First-principles data

| formula | case | theory | remark | solution energy relative to hexagonal La2O3, H2O and monoclinic ZrO2 [eV per La] |
|---|---|---|---|---|
| a free-standing (101) film of 6 cation layers cut from tetragonal (P42/nmc) ZrO2 | indexed on a 3.6 × 3.6 × 5.2 Å cell, with 2 H2O taken up on each face, doped with 1 La for Zr and 1 interstitial H per 45 Å² cell, dopants in the middle layers | one-shot HSE06 on r2SCAN+rVV10 orbitals and geometries | not checked against measurements | 0.106 |